Calculated properties

| formula | symmetry | case | observed | theory | remark | result |
|---|---|---|---|---|---|---|
| PdAgO2 | Pmmm, no. 47 | - | - | GGA-PBEsol | doubtful | formation energy -0.33 eV/atom |
| GaPdHfLi | F-43m, no. 216 | - | - | SOGGA | - | hole mass (harmonic mean over directions) 0.571 m_e; shear modulus (Hill average) 70.27 GPa; Young's modulus (Hill average) 179.6 GPa; elastic constant C11 184.2 GPa; elastic constant C12 110.2 GPa |
| TlMn2AgTe4 | I-42m, no. 121 | - | - | GGA-PBEsol | - | volume 31.2 Å³/atom |
| In2SnBi2 | C2/m | +1% biaxial strain in the (100) plane | - | GGA-PBEsol | - | mean in-plane stress, positive in tension 0.564 GPa |
| HfCu2Rb2S4 | C222, no. 21 | - | - | HSE | - | volume 25.0 Å³/atom |
| In4Ba3O9 | R3, no. 146 | - | - | r2SCAN+D3(BJ)-ATM | doubtful: it includes the strain energy of another functional's geometry | formation energy -2.28 eV/atom |
| SnKSe3 | P-1, no. 2 | - | - | r2SCAN+D3(BJ) | - | hole mass (harmonic mean over directions) 1.167 m_e |
| epsilon-InAu3 | - | +1.5% biaxial strain in the (001) plane, other dimensions held | - | r²SCAN | - | mean distance to the nearest neighbour 2.942 Å; shortest distance from In to its first shell of neighbours 2.946 Å; longest distance from In to its first shell of neighbours 3.056 Å |
| AlGaAsSb | P3m1, no. 156 | - | - | TASK | - | mean electron effective mass 0.10 m_e |
| PdCo3Ni2 | P-6m2, no. 187 | - | - | HSE | doubtful: the run may have ended in a false, metastable or unconverged electronic or spin state | volume 12.0 Å³/atom |
| InIr2Sr2Si | P4mm, no. 99 | - | - | optB86b-vdW | - | density of states within about 0.2 eV of the Fermi level 0.506 states/eV per atom |
| InNaS2 | P-3m1, no. 164 | - | - | r²SCAN | - | hole mass (harmonic mean over directions) 0.712 m_e |
| Ga7PAs6 | I-4m2, no. 119 | - | - | GGA-PBEsol | - | volume 22.3 Å³/atom |
| CrAu8 | I4/mmm | - | - | GGA-PBEsol | - | net magnetic moment 0.48 μB/atom |
| AlRh2W | P4/mmm, no. 123 | - | - | HSE | - | density of states within about 0.2 eV of the Fermi level 0.202 states/eV per atom; mean Fermi velocity 8.790 10⁵ m/s; shear modulus (Hill average) 163.6 GPa; Young's modulus (Hill average) 409.3 GPa; elastic constant C11 552.8 GPa; elastic constant C12 111.2 GPa |
| Mg2SeCl2 | P-3m1, no. 164 | - | - | r2SCAN+D3(BJ) | - | density 3.094 g/cm³; mean distance to the nearest neighbour 2.554 Å; lattice constant a 3.728 Å; lattice constant c 8.850 Å; mean distance from the Cl site to its 3 nearest neighbours 2.522 Å |
| In4Al3NP6 | R3m | on the lattice of Ga4Al3NP6 | - | HISS | - | theoretical band gap 0.95 eV |
| In3Zn3Co3Zr2Hf | Imm2, no. 44 | +0.5% biaxial strain in the (001) plane | - | GGA-PBEsol | - | volume 15.8 Å³/atom |
| La2Ru3Pt | R-3m | on the lattice of La2Ru3Co | - | GGA-PBEsol | - | lowest optical phonon at the zone centre (negative if imaginary) 67.82 cm⁻¹ |
| GaRhSr2 | R3m, no. 160 | - | - | WC+SOC | - | density of states within about 0.2 eV of the Fermi level 0.727 states/eV per atom |
| ReIr3 | P63/mmc | - | - | LDA (VWN) | doubtful | density of states within about 0.2 eV of the Fermi level 0.793 states/eV per atom |
| hafnium silicate | I41/amd, no. 141 | +1% biaxial strain in the (100) plane | unstrained HfSiO4 (amorphous): band gap 6.0 eV | WC | - | theoretical band gap 5.23 eV |
| B2 iron monosilicide | - | +3% biaxial strain in the (001) plane | unstrained FeSi (P213): density 6.1 g/cm³ (300 K) | r²SCAN | - | density 6.582 g/cm³; mean distance to the nearest neighbour 2.397 Å; shortest distance from Si to its first shell of neighbours 2.397 Å; longest distance from Si to its first shell of neighbours 2.397 Å; strain normal to the (001) plane -1.511 % |
| InAgPdCo | Pmmm, no. 47 | +4.5% shear strain between [001] and [010] | - | HSE | - | net magnetic moment 0.49 μB/atom |
| mercury selenide | R3m, no. 160 | - | - | r²SCAN | - | lowest optical phonon at the zone centre (negative if imaginary) 19.03 cm⁻¹ |
| PdTe5 | P-1, no. 2 | - | - | GGA-PBEsol | - | density of states within about 0.4 eV of the Fermi level 0.494 states/eV per atom; highest zone-centre vibration of the computed cell 166.6 cm⁻¹ |
| BSi2P | I-42d, no. 122 | at 8 GPa | - | GGA-PBEsol | - | lowest optical phonon at the zone centre (negative if imaginary) 182.6 cm⁻¹; mean lattice thermal conductivity at 300 K 156.9 W/(m K); lattice thermal conductivity across the c axis at 300 K 157.8 W/(m K); lattice thermal conductivity along the c axis at 300 K 155.0 W/(m K); mean lattice thermal conductivity at 300 K with a single isotope of each element 170.0 W/(m K) |
| MgAg2SiS4 | I-4 | - | - | r2SCAN+rVV10 | - | volume 21.4 Å³/atom |
| ordered Mg0.875Zn0.125 | Fm-3m, no. 225 | - | - | HSE | doubtful: it includes the strain energy of another functional's geometry | formation energy 0.03 eV/atom |
| AgMo3 | P2/m, no. 10 | - | - | EAM (force field) | - | lowest optical phonon at the zone centre (negative if imaginary) 88.95 cm⁻¹ |
| 9R perovskite barium metasilicate | - | - | - | TASK | - | theoretical smallest direct gap 5.812 eV |
| PtRhCo8 | P4/m, no. 83 | - | - | r²SCAN | - | theoretical band gap 0.00 eV |